Computed values

| compound | symmetry | system | functional | remark | result |
|---|---|---|---|---|---|
| reaction W((CH3)3CN)2(N(CH3)2)2* → W((CH3)3CN)(N(CH3)2)2* + (CH3)3CN* on Si-terminated tetragonal WSi2(112) | - | - | RPBE//rev-vdW-DF2 | - | activation barrier from the adsorbed reactant 2.21 eV; energy of the transition state relative to the gas-phase reactant 2.13 eV |
| clean (0001) facet of Ru | - | reaction [C2H3O2]* + Ti(NMe2)4 → NMe2* + [C2H3O2]Ti(NMe2)3* (Ti(NMe2)4 = tetrakis(dimethylamido)titanium) at a full inhibitor layer of acetic acid (bound by AcOH → C2H3O2* + ½ H2; 7.6 per nm²), lateral cell area: 1.57 nm² | r²SCAN+rVV10 | not checked against measurements; a surface atom is drawn up, over an unknown barrier; from a constrained structure, not a true saddle | transition-state energy (relative to the separated reactants) 5.61 eV; activation barrier (from the adsorbed state) 6.16 eV |
| amorphous Al2O3 with 7.2 OH per nm² | - | reaction C2H2N3* + H2 → triazole + H* at a full inhibitor layer of 1,2,4-triazole (bound by triazole + OH* → C2H2N3* + H2O; 2.7 per nm²), 1.11 nm² cell, gas at 10 Pa | transition-state theory on ωB97M-V//r²SCAN+rVV10 | r2SCAN+rVV10 missed its lab check on layers' densities and losses; one patch of a glass that a learned potential made; the slab has a lower form | log10 of the net rate per site in s⁻¹, ignoring competing reactions (150 °C) -30.9; log10 of the net rate per site in s⁻¹, ignoring competing reactions (250 °C) -24.5; log10 of the net rate per site in s⁻¹, ignoring competing reactions (350 °C) -20.1; log10 of the net rate per site in s⁻¹, ignoring competing reactions (450 °C) -16.9 |
| amorphous InGaZnO_x (In/Ga/Zn molar ratio 1/3/6) | - | O atom (neighbours Zn at 1.82 Å (which has 4 O), Ga at 1.82 Å (4 O), Zn at 1.94 Å (4 O); 3.88 Å from the defect) at an O vacancy holding one H (charge -1; as H on metal; the missing O was bonded to 1 In, 2 Ga and 1 Zn; nearest metals Ga at 1.7 Å, Ga at 1.7 Å, Zn at 1.9 Å, In at 2.6 Å and Ga at 3.2 Å) | LAK ΔSCF on r²SCAN geometries | not checked against measurements; a learned potential made the glass; metals trap two of the electrons, and in HSE06 such forms are almost never as stable as charge +1; without the cell's charged background, about 0.2 eV higher per unit of positive charge | core-level O 1s binding-energy shift (relative to its element's mean in the defect-free film) -0.37 eV |
| SiI2CH3 on tetragonal MoSi2(112) with Si termination | - | - | rev-vdW-DF2 | - | net Bader charge on the adsorbate -0.15 e; work function change on adsorption (one adsorbate per 1.24 nm²) 0.07 eV; highest harmonic wavenumber of the adsorbate 3036 cm-1 |
| amorphous InGaZnO_x (In/Ga/Zn molar ratio 3/1/2) | - | In atom (with a share of the trapped electrons; neighbours O at 2.08, 2.11, 2.24 and 2.27 Å; nearest metal In at 2.81 Å; 5.21 Å from the defect) at interstitial H (charge -1; as a hydroxyl; nearest metals In at 2.6 Å, In at 2.6 Å, Ga at 2.7 Å, Zn at 2.8 Å and In at 3.1 Å) | LAK on r²SCAN geometries | such values missed their lab check, which had only other elements; a learned potential made the glass; it may ionize in a larger cell; metals trap two of the electrons, and in HSE06 such forms are almost never as stable as charge +1 | quadrupole coupling C_Q of ¹¹⁵In 300 MHz; field-gradient asymmetry η 0.68 |
| gas-phase conversion of AlH(CH3)2 to Al(HCOO)(CH3)2 via protonolysis by HCOOH with release of H2 | - | - | ωB97M-V//ωB97X-D3(BJ) | this method missed its lab check on activation energies; part of the path wasn't followed, so the barrier may be higher | activation enthalpy at 298 K (from separated reactants, singlet path) -106.6 kJ/mol |
| Si2H6* + F* → SiH3SiH2* + HF* on Mo(110) (7.1 F/nm² precoverage) | - | simulation cell of 1.12 nm² in the surface plane | rev-vdW-DF2 | this method missed its lab check on clean surfaces' barriers; the layer rearranges into a higher form than its reference, and a lower one may exist; an adsorbate has partly split; an adsorbed state may be short-lived; it may split as it lands | activation barrier from the separately adsorbed reactants 1.66 eV |
| gaseous AsF3⁻ | - | doublet, anion of: arsenic trifluoride | ωB97X-D3(BJ) | - | shortest As-F distance (center to ligand) 1.773 Å; longest As-F distance (center to ligand) 1.923 Å; smallest F-As-F angle 86 degrees; largest F-As-F angle 172 degrees |
| gas-phase reaction BBr3(NHMe2) → BBr3 + HNMe2 | - | - | PBE0-D3(BJ) | - | B-N distance to the leaving ligand in the reactant 1.615 Å; total Wiberg-Mayer bond order to the leaving ligand 0.74; relaxed force constant of the bond that breaks 219 N/m; Bader charge on the leaving ligand in the reactant 0.07 e; electronic dissociation energy to unrelaxed fragments 275 kJ/mol |
| uncovered (111) face of aluminum | - | Cl atom (bonded to Al of the surface) of the adsorbed product of the step MoOCl4 → MoOCl3* + Cl*, adsorbate coverage of 0.91 per nm² | RPBE ΔSCF on r²SCAN+rVV10 geometries | not checked against measurements; the product may have lower forms | core-level Cl 2p3/2 binding-energy shift (relative to Cl bonded to Mo in gaseous MoOCl4, after adding the adsorbate-free surface's work function) -3.74 eV |
| zinc-blende gallium phosphide | F-43m | point defect C(Ga), q = -1, C relaxed off-site, no electron–phonon scattering | r²SCAN + T-matrix and Boltzmann transport | this method missed its lab check on dopants that give free carriers; the defect's scattering is probably a little low | lattice thermal conductivity at 300 K (1e17 defects/cm³) 104 W/(m K); lattice thermal conductivity at 300 K (1e18 defects/cm³) 101 W/(m K); lattice thermal conductivity at 300 K (1e19 defects/cm³) 82.3 W/(m K); lattice thermal conductivity at 300 K (1e20 defects/cm³) 41.0 W/(m K); lattice thermal conductivity at 300 K (1e21 defects/cm³) 16.1 W/(m K) |
| Se_W in free-standing monolayer Janus 2H-WSSe | - | - | rev-vdW-DF2 | - | most stable charge with Fermi level in mid gap 0.00 e |
| gaseous OsMe2 | - | name: dimethylosmium | binary-encounter-Bethe (BEB) theory on Hartree-Fock orbitals with an ωB97M-V threshold | not checked against measurements; Hartree-Fock's electronic state may differ from DFT's | electron-impact ionization rate coefficient (Maxwellian electrons, kT = 2 eV) 6.6e-16 m³/s; electron-impact ionization rate coefficient (Maxwellian electrons, kT = 3 eV) 4.1e-15 m³/s; electron-impact ionization rate coefficient (Maxwellian electrons, kT = 5 eV) 2.2e-14 m³/s; electron-impact ionization rate coefficient (Maxwellian electrons, kT = 10 eV) 9.8e-14 m³/s |
| scandium trialuminide (Al3Sc) | Pm-3m | suspended (110)-oriented film, 1.3 nm in thickness,, 9 atomic planes, top and bottom surfaces terminated by aluminum | PBEsol on rescaled r²SCAN geometries | not checked against measurements | excess energy over the bulk crystal (0 K, surplus atoms referred to Al metal) 0.229 eV/atom; excess energy per nominal surface area (0 K, surplus atoms referred to Al metal) 1.41 J/m² |
| SiHCl3 adsorbed on bare Ni(111) | - | coverage 1.20 per nm², reacted: split into SiCl2 (on Ni), H (on Ni) and Cl (on Ni), 1 Si-H and 1 Si-Cl bonds opened | r²SCAN+rVV10 | this method missed its lab check; other products may be lower | reactive adsorption energy from the gas (negative if exothermic) -2.86 eV |